At the r2SCAN+rVV10 shifted to the HSE06 gap level, C₂₂H₂₈MnN₆O₁₀S₂ (space group P1̄, triclinic) shows a refractive index at long wavelengths of 1.72, an electronic permittivity of 2.95, a refractive index at 589 nm of 1.75, a birefringence at long wavelengths of 0.338, a birefringence at 589 nm of 0.377 and an onset of direct absorption at 1 per μm of 4.40 eV.
According to DFT-r2SCAN, SrCoN₃ (space group Cmcm, orthorhombic) has a mean Bader charge (Sr) of 1.55 e, a mean Bader charge (Co) of 0.96 e and a mean Bader charge (N) of -0.84 e.
At the DFT-HSE06 level, K2TeCl4 (space group I4/mmm) shows a theoretical least direct gap of 3.09 eV, a theoretical band gap with spin-orbit coupling of 2.97 eV and a theoretical least direct gap with spin-orbit coupling of 3.11 eV.
At the DFT-r2SCAN level, TlCd₂SbO₆ (space group R3, rhombohedral) shows an energy above hull of 17 meV/atom, a cohesive energy of 3.66 eV/atom, a density of 8.19 g/cm³ and a formation energy with spin-orbit coupling of -1.265 eV/atom.
At the DFT-r2SCAN level, YNbB₃ (space group P2₁/m, monoclinic) shows a unscreened plasma energy of free electrons of 3.23 eV, a least unscreened plasma energy over polarisations of 2.17 eV, a lowest plasmon of 19.31 eV, a sunlight absorbed by an opaque piece of 47 %, a daylight through a 10 nm film of 26 % and a width of hyperbolic range of 0.00 eV.
At the DFT-r2SCAN level, Sr₃Ni₄Ir₂As₆ (space group Immm, orthorhombic) shows a states at the Fermi level of 0.50 per eV per atom.
According to DFT-HSE06, Gd2CuZnAs2O2 (space group P-4m2) has a theoretical band gap of 0.00 eV.
At the DFT-r2SCAN level, La₁₂Co₅Ga (space group C2/m, monoclinic) shows an electrons per atom (filled shells, La 5d) of 2.3, a band centre from the Fermi level (filled shells, La 5d) of -1.50 eV, an electrons per atom (filled shells, La 4f) of 0.2, a band centre from the Fermi level (filled shells, La 4f) of -1.25 eV, an electrons per atom (filled shells, Co 3d) of 7.9 and a band centre from the Fermi level (filled shells, Co 3d) of -1.71 eV.
According to DFT-r2SCAN, Ho₂(C₂O₄)(HPO₃)₂·4H₂O (space group P1̄, triclinic) has an electrons per atom (filled shells, Ho 5d) of 1.1, a band centre from the valence band top (filled shells, Ho 5d) of -3.41 eV, an electrons per atom (filled shells, H 1s) of 0.5, a band centre from the valence band top (filled shells, H 1s) of -5.43 eV, an electrons per atom (filled shells, C 2p) of 1.9 and a band centre from the valence band top (filled shells, C 2p) of -6.13 eV.
According to r2SCAN shifted to the HSE06 gap, LiRuF₆ (space group R3̄, rhombohedral) has a refractive index at long wavelengths of 1.70, an electronic permittivity of 2.90, a refractive index at 589 nm of 1.74, a birefringence at long wavelengths of 0.007, a birefringence at 589 nm of 0.009 and a Abbe number of 24.
At the r2SCAN+U level, K₃AgNi₂F₉ (space group C2/m, monoclinic) shows a mean Bader charge (K) of 0.90 e, a mean Bader charge (Ag) of 1.22 e, a mean Bader charge (Ni) of 1.50 e and a mean Bader charge (F) of -0.77 e.
According to r2SCAN+U, PbNiCo₃O₈ (space group C2/m, monoclinic) has a hole mass (along b) of 0.66 m_e and a hole mass (along c) of 0.83 m_e.